Computed values

r2SCAN+U run on K2Fe2VO5(PO4) [C2/m] finished: mass per unit volume = 3.14 g/cm³, energy relative to the most stable decomposition products = 19 meV per atom
r2SCAN+rVV10 run on tetragonal InGeSb [I4/mmm] finished: mass per unit volume = 6.32 g/cm³, energy relative to the most stable decomposition products = 320 meV per atom, cohesive energy per atom = 2.98 eV atom⁻¹, D(E_F) = 0.48 per eV per atom